Simulation summary

1. HfS2/CuBiP2S6 heterostructure (monolayer on polar monolayer), polar layer strained into a √3×√3 on 1×1 coincidence cell at 30° rotation, with both its copper side and its dipole facing HfS2: rev-vdW-DF2 (remark: not checked against measurements) valence band edge Ev relative to the vacuum above the top surface -6.095 eV, conduction band minimum relative to the top vacuum level -5.353 eV
2. heterobilayer of HfSSe over GaSe, AbbA BcA stacked, with the HfSSe layer's S, Hf and Se planes in that order going up, anion positions in capital letters, lowest plane first, strained to remove the lattice mismatch: HSE06 on r2SCAN+rVV10 geometries (remark: not checked against measurements) valence band edge Ev relative to the upper vacuum level (at fractional position 0.17 along the line from Γ to K) -6.314 eV, wavefunction weight on layer 1 from the bottom at the valence band edge Ev 88 %, wavefunction weight on layer 2 from the bottom at the valence band edge Ev 12 %, CBM energy at the M point referenced to the top-surface vacuum level -4.831 eV, CBM weight on layer 1 from the bottom 0.00 %, CBM weight on layer 2 from the bottom 100 %
3. bilayer of GaSe-type GaInS2 (S-Ga-In-S from the bottom) on PtSe2 in AbC BaaB stacking, anion positions in capital letters, lowest plane first, strained to remove the lattice mismatch: optB86b-vdW (remark: not checked against measurements) valence band edge Ev relative to the vacuum above the top surface -6.037 eV, conduction band minimum relative to the top vacuum level -4.784 eV
4. bilayer of GaSe-type Ga2SSe (S-Ga-Ga-Se from the bottom) in AbbA BaaB stacking, stacking listed bottom to top, anions in uppercase: rev-vdW-DF2 with spin-orbit coupling (remark: not checked against measurements) valence band edge Ev relative to the upper vacuum level (at fractional position 0.17 along the line from Γ to K) -5.628 eV, wavefunction weight on layer 1 from the bottom at the valence band edge Ev 67 %, wavefunction weight on layer 2 from the bottom at the valence band edge Ev 33 %, conduction band minimum at Γ relative to the top vacuum level -4.051 eV, CBM weight on layer 1 from the bottom 25 %, CBM weight on layer 2 from the bottom 75 %
5. bilayer of GaSe-type Ga2SeTe (Te-Ga-Ga-Se from the bottom) on ZrSe2 in AbC BaaB stacking, anion positions in capital letters, lowest plane first, strained to remove the lattice mismatch: HSE06 on r2SCAN+rVV10 geometries (remark: not checked against measurements) VBM at Γ relative to the vacuum level above -5.651 eV, wavefunction weight on layer 1 from the bottom at the valence band edge Ev 0.00 %, wavefunction weight on layer 2 from the bottom at the valence band edge Ev 100 %, CBM energy at the M point referenced to the top-surface vacuum level -5.284 eV, CBM weight on layer 1 from the bottom 99 %, CBM weight on layer 2 from the bottom 1 %
6. pair of Al2Se3 monolayers isostructural with α-In2Se3 and stacked as AbBcA (lower, fourfold side down) and BaCcB (upper, fourfold side up), stacking listed bottom to top, anions in uppercase: HSE06 on r2SCAN+rVV10 geometries (remark: not checked against measurements) VBM energy at 0.24 of the Γ→M path referenced to the vacuum level above -5.124 eV, wavefunction weight on layer 1 from the bottom at the valence band edge Ev 56 %, wavefunction weight on layer 2 from the bottom at the valence band edge Ev 44 %, CBM energy at the M point referenced to the top-surface vacuum level -2.798 eV, CBM weight on layer 1 from the bottom 30 %, CBM weight on layer 2 from the bottom 70 %
7. 5-layer stack of InSe in AbbA BccB AbbA BccB CaaC stacking, stacking listed bottom to top, anions in uppercase: HSE06 on r2SCAN+rVV10 geometries (remark: not checked against measurements) VBM energy at 0.09 of the Γ→M path referenced to the vacuum level above -5.874 eV, wavefunction weight on layer 1 from the bottom at the valence band edge Ev 9 %, wavefunction weight on layer 2 from the bottom at the valence band edge Ev 24 %, wavefunction weight on layer 3 from the bottom at the valence band edge Ev 33 %, wavefunction weight on layer 4 from the bottom at the valence band edge Ev 25 %, wavefunction weight on layer 5 from the bottom at the valence band edge Ev 9 %
8. ZrS2 under HfSSe (S-Hf-Se from the bottom), AbC BaC-stacked bilayer, anion positions in capital letters, lowest plane first, strained to remove the lattice mismatch: rev-vdW-DF2 (remark: not checked against measurements) valence band edge Ev relative to the vacuum above the top surface -5.901 eV, conduction band minimum relative to the top vacuum level -5.504 eV
9. bilayer of BiTeBr (Te-Bi-Br from the bottom) on BiTeBr (Br-Bi-Te from the bottom) in AcB CaB stacking, stacking listed bottom to top, anions in uppercase: HSE06 on r2SCAN+rVV10 geometries (remark: not checked against measurements) VBM at Γ relative to the vacuum level above -6.587 eV, wavefunction weight on layer 1 from the bottom at the valence band edge Ev 50 %, wavefunction weight on layer 2 from the bottom at the valence band edge Ev 50 %, conduction band minimum at Γ relative to the top vacuum level -4.825 eV, CBM weight on layer 1 from the bottom 54 %, CBM weight on layer 2 from the bottom 46 %
10. monolayer CuScP2Se6 in the CuInP2S6 structure, dipole-up state, relaxation started from a polar geometry: DFT (r2SCAN) (remark: not checked against measurements; another form is lower than the polar one) valence band edge Ev relative to the vacuum above the top surface -5.769 eV, conduction band minimum relative to the top vacuum level -3.976 eV
11. bilayer of GaSe-type Ga2SSe (Se-Ga-Ga-S from the bottom) on PtSe2 in AbC BaaB stacking, anion positions in capital letters, lowest plane first, strained to remove the lattice mismatch: optB86b-vdW (remark: not checked against measurements) valence band edge Ev relative to the vacuum above the top surface -5.741 eV, conduction band minimum relative to the top vacuum level -4.583 eV
12. pair of In2S3 monolayers isostructural with α-In2Se3 and stacked as AbBcA (lower, fourfold side down) and BaCcB (upper, fourfold side up), under +2% biaxial strain, stacking listed bottom to top, anions in uppercase: HSE06 on r2SCAN+rVV10 geometries (remark: not checked against measurements) valence band edge Ev relative to the upper vacuum level (at fractional position 0.41 along the line from Γ to K) -5.955 eV, wavefunction weight on layer 1 from the bottom at the valence band edge Ev 49 %, wavefunction weight on layer 2 from the bottom at the valence band edge Ev 51 %, conduction band minimum at Γ relative to the top vacuum level -4.293 eV, CBM weight on layer 1 from the bottom 56 %, CBM weight on layer 2 from the bottom 44 %